DFT results

| Crystal | Space group | Functional | Remark | Energy of mixing from Ba3WO6 and Sr3WO6 in the C2/m structure [meV/atom] |
|---|---|---|---|---|
| Ba2SrWO6 | C2/m | r²SCAN | doubtful: the cell and its end members may not have kept one structure | -65.57 |